First-principles data

When Mo2GeSi3(010) (Amm2) (6.8 Å thick film) is calculated with PW91, the E_vac − EF is 4.39 eV. We ran DFT-PBEsol on EuTe(001) (Fm-3m) (12.7 Å thick film) and found that its E_vac − EF is 3.11 eV. Experimentally, EuTe (Fm-3m) has a work function of 3.6 eV. We ran DFT-PBEsol on the (110) surface of MnZn (Pm-3m) (8.3 Å film) and found that its E_vac − EF is 4.77 eV. When δ′-Ti2N(001) (11.0 Å thick film) is calculated with DFT (LDA), the E_vac − EF is 3.40 eV. We ran DFT-r2SCAN on TiTaAlC(11-20) (P63mc) (7.7 Å thick film) and found that its E_vac − EF is 3.45 eV. We ran DFT-PBEsol on Ni3Al4(001) (C2/m) (13.6 Å thick film) and found that its E_vac − EF is 4.46 eV. When the (001) surface of ZnBi2O6 (P42/mnm) (9.9 Å film) is calculated with WC, the E_vac − EF is 6.68 eV. When TiTaSi2(11-20) (R-3m) (3.6 Å thick film) is calculated with rev-vdW-DF2, the E_vac − EF is 4.63 eV.